CrCo5Al4 intermetallic in P4/mmm, (110) face, 8.0 Å thin film by DFT (PBEsol) → density of electronic states g(E) within roughly 0.2 eV on either side of the Fermi level 0.873 states/eV per atom, spin polarisation near the Fermi level 33.55 %, largest single-site spin moment (m_max) 1.823 Bohr magnetons
YScIr in Pnma, (001) surface, 4.3 Å film by hybrid DFT (HSE06) → density of electronic states g(E) within roughly 0.2 eV on either side of the Fermi level 0.578 states/eV per atom
barium palladium bismuth antimonide BaPdBiSb in Cmcm by vdW-DF3-opt2 → density of electronic states g(E) within roughly 0.2 eV on either side of the Fermi level 0.358 states/eV per atom
VMo4 in C2/m, (100) surface, 6.3 Å film by WC → density of electronic states g(E) within roughly 0.2 eV on either side of the Fermi level 0.933 states/eV per atom
BaAg2BSe4 in I-42m, (100) surface, 10.2 Å film by DFT (r2SCAN) → density of electronic states g(E) within roughly 0.2 eV on either side of the Fermi level 0.390 states/eV per atom
scandium tin nitride Sc2SnN in R-3m, (11-20) face, 9.8 Å thin film by optB88-vdW → density of electronic states g(E) within roughly 0.2 eV on either side of the Fermi level 0.519 states/eV per atom
YCoGe2 in Cmcm, (100) surface, 6.1 Å film by DFT-LDA → density of electronic states g(E) within roughly 0.2 eV on either side of the Fermi level 0.803 states/eV per atom
nickel bismuth selenide NiBiSe in P2_13, (001) face, 9.2 Å thin film by hybrid DFT (HSE06) → density of electronic states g(E) within roughly 0.2 eV on either side of the Fermi level 0.343 states/eV per atom